Within rev-vdW-DF2, the band of the skeletal bend at N bonded to two C and Hf (mixed with the skeletal bend at Hf bonded to two N and two O; one mode per cell) at the reacting site before the step O-H* + (O)2Hf(NEtMe)2* → (O)3Hf(NEtMe)* + HNEtMe (earlier: Hf(NEtMe)4 binds at O-H and loses NEtMe as HNEtMe, then the grafted group loses NEtMe as HNEtMe to another O-H) on a-SiO2 (4.1 OH/nm²) (lateral cell size 1.5 nm²) (remark: not checked against measurements; one small patch, and a learned potential made the glass) is found to have a surface-normal component of the infrared intensity per cell of 4.1 km/mol.